Simulation summary

| Crystal | Space group | Functional | Absolute energy difference between the majority- and minority-spin VBMs [eV] |
|---|---|---|---|
| Cs3LaF7 | #8 | DFT-r2SCAN | 0.01 |
| LiYbF4 | #88 | DFT-r2SCAN | 1.02 |
| CsMoF6 | Immm | r²SCAN+U | 2.99 |
| NaLi2SiF8 | #10 | DFT-r2SCAN | 0.04 |
| SrCa2F7 | #8 | DFT-r2SCAN | 0.02 |
| CsNaRuF6 | P312 | DFT-r2SCAN | 0.76 |
| KGdP4O12 | #15 | DFT-r2SCAN | 0.00 |